| crystal | space group | method | result |
|---|---|---|---|
| tetragonal Nb2Ga5 | No. 127 | r²SCAN | C11 212 GPa; C12 52.7 GPa; C13 75.6 GPa; C33 270 GPa; C44 94.0 GPa; C66 73.9 GPa |
| tetragonal tungstia | No. 113 | r²SCAN | C11 272 GPa; C12 139 GPa; C13 79.5 GPa; C33 167 GPa; C44 54.6 GPa; C66 142 GPa |
| monoclinic Y5Sc | No. 8 | r²SCAN | C11 79.3 GPa; C12 20.6 GPa; C13 21.9 GPa; C22 83.7 GPa; C23 27.9 GPa; C33 80.3 GPa |
| C3H4LiN7O | P-1 | r2SCAN+rVV10 | C45 -3.1 GPa; C46 -0.3 GPa; C56 -1.7 GPa |
| monoclinic tellurium disulfide | No. 5 | r2SCAN+rVV10 | C44 24.0 GPa; C55 13.8 GPa; C66 8.8 GPa; C15 2.4 GPa; C25 -5.8 GPa; C35 3.5 GPa |
| monoclinic C11H11Br2N2Sb | No. 11 | r2SCAN+rVV10 | C46 -1.4 GPa |
| K2AgCaCl5 | Cmc21 | r2SCAN+rVV10 | C44 10.7 GPa; C55 8.7 GPa; C66 9.0 GPa |
| monoclinic Ca5Ge4 | No. 12 | r²SCAN | C11 67.8 GPa; C12 31.4 GPa; C13 30.8 GPa; C22 101 GPa; C23 23.2 GPa; C33 81.5 GPa |
| triclinic C14H16CuN8O10 | No. 2 | r2SCAN+rVV10 | C11 36.7 GPa; C12 13.5 GPa; C13 35.1 GPa; C22 35.1 GPa; C23 17.0 GPa; C33 106 GPa |
| monoclinic RbCrUO6(OH)·H2O | No. 14 | r²SCAN | C44 21.6 GPa; C55 10.4 GPa; C66 8.4 GPa; C15 2.5 GPa; C25 10.2 GPa; C35 -3.8 GPa |
| cubic NbFe4Zn | No. 216 | r²SCAN | C11 257 GPa; C12 113 GPa; C44 106 GPa |
| orthorhombic Y3Ge4 | No. 63 | r²SCAN | C44 50.7 GPa; C55 66.2 GPa; C66 57.2 GPa |